- MgPtCu2 (I-4m2, no. 119): DFT-r2SCAN Im ε_inter at ħω = 0.5 eV 10, Im ε_inter at ħω = 0.75 eV 24, Im ε_inter at ħω = 1 eV 38, Im ε_inter at ħω = 1.25 eV 26, Im ε_inter at ħω = 1.5 eV 18, Im ε_inter at ħω = 2 eV 16
- Zr2Ni3Si5 (Ibam, no. 72): DFT-r2SCAN Im ε_inter at ħω = 0.5 eV 67, Im ε_inter at ħω = 0.75 eV 52, Im ε_inter at ħω = 1 eV 41, Im ε_inter at ħω = 1.25 eV 32, Im ε_inter at ħω = 1.5 eV 26, Im ε_inter at ħω = 2 eV 21